First-principles data

a-InGaZnO4 obtained at a quenching rate of 3 K ps⁻¹, O atom (bonded to 1 In, 1 Ga and 1 Zn; to 2 In, 1 Ga and 1 Zn without the defect; 3.70 Å from the defect) at interstitial H (charge -1; as a hydroxyl; nearest metals Ga at 2.4 Å, In at 2.6 Å, Ga at 2.7 Å, Ga at 2.9 Å and Zn at 3.1 Å) by r²SCAN (remark: such values missed their lab check; a learned potential made the glass; metals trap two of the electrons, and in HSE06 such forms are almost never as stable as charge +1) -> ¹⁷O quadrupole coupling constant (C_Q) -3.09 MHz, η_Q 0.74
electron-impact cracking of InCl3(OH2) gas to InCl2(OH2)⁺ + Cl + 2e⁻ by CCSD(T)//ωB97X-D3(BJ) (remark: not checked against measurements) -> minimum energy thermochemically required for the reaction at 0 K 11.11 eV
amorphous indium gallium zinc oxide with an atomic ratio of In:Ga:Zn = 2:1:2, In atom (neighbours O at 2.00, 2.05, 2.13 and 2.18 Å; nearest metal Zn at 3.15 Å; 2.49 Å from the defect) at an O vacancy (charge +1; the missing O was bonded to 1 In and 3 Zn; nearest metals Zn at 1.5 Å, Zn at 2.1 Å, In at 2.5 Å, Zn at 3.5 Å and Ga at 3.6 Å) by r²SCAN (remark: not checked against measurements; a learned potential made the glass; it may ionize in a larger cell; this method's Ga and In couplings were 30 to 70% too small in two measured radicals; the isotropic part lacks core polarization; this form is never the stable one in HSE06) -> isotropic ¹¹⁵In HFCC 349 MHz, ¹¹⁵In A-tensor principal value (smallest by absolute value) 329 MHz, principal hyperfine parameter A_ii of ¹¹⁵In (second largest in magnitude) 334 MHz, largest-magnitude principal value of the ¹¹⁵In hyperfine tensor 384 MHz
dissociation of Al(CH3CH(CH3)O)(CH3)* into Al(CH3)* and CH3CH(CH3)O* on Al-terminated γ-TiAl(110) by harmonic transition-state theory on r²SCAN+rVV10//rev-vdW-DF2 (remark: the same calculation in rev-vdW-DF2 missed its lab check on barriers; the slab's lower magnetic state isn't used) -> log₁₀ of the forward rate constant k_f (s⁻¹) at 200 °C 5.7, log₁₀ of the forward rate constant k_f (s⁻¹) at 300 °C 6.9, log₁₀ of the forward rate constant k_f (s⁻¹) at 400 °C 7.7, log10 of the site-normalized backward rate constant in s⁻¹ at unit coverages, 300 °C 8.0
pair of neutral Al and V atoms in vacuum, lowest electronic state found, classical scattering, repulsive part of the potential, vs. center-of-mass energy by scalar-relativistic MP2 (remark: not checked against measurements) -> cross section for momentum transfer at an energy of 100 eV 3.08 Å², cross section for momentum transfer at an energy of 300 eV 1.74 Å², cross section for momentum transfer at an energy of 1000 eV 0.772 Å², cross section for momentum transfer at an energy of 3000 eV 0.347 Å²
perovskite CaHfO3, (001) film at 0% biaxial strain, space group Pnma, pseudocubic axes a ≤ b by GGA-PBEsol (remark: not checked against measurements; functionals give different space groups) -> unit-cell edge length a 3.974 Å, b-axis lattice constant 3.974 Å, lattice constant c 3.978 Å, cell volume per formula unit 62.79 Å3, mean interoctahedral B–X–B bond angle 145.8 deg, largest deviation of α, β or γ from 90° 1.9 deg
one zinc atom on an unsupported 1H-WSe2 monolayer with two neighbouring columns of selenium removed, at its landing site by r²SCAN+rVV10 (remark: this method missed its lab check) -> distance of the atom from the monolayer mid-plane 1.62 Å
hydroxylated m-ZrO2(-111) with 4.5 bridging OH/nm², reaction O-[C4H12NSi]* + HfCl4 → O-HfCl3* + [C4H12NSi]Cl* at a full inhibitor layer of bis(dimethylamino)dimethylsilane (bound by SiMe2(NMe2)2 + H* → SiC4H12N* + C2H7N; 2.3 per nm²), less one molecule per cell,, A = 1.33 nm² per cell by optB88-vdW//r²SCAN+rVV10 (remark: not checked against measurements) -> transition-state level, with the zero of energy at the separated reactants -0.57 eV, activation barrier from the adsorbed state 2.46 eV, reaction energy with the products still adsorbed, referenced to the separated reactants -1.69 eV